Calculated properties

Q: What does PBE+D3(BJ) give for InBN2 [R3, No. 146] (remark: doubtful)?
A: The DOS within ~0.4 eV of E_F is 0.070 states/eV per atom.